Ta2CuGeSi2As in P4/nmm, (001) surface by r2SCAN => electron work function 5.15 eV
Mg5TeSe3S in P21 by r2SCAN => net magnetic moment μ 0.00 Bohr magnetons per atom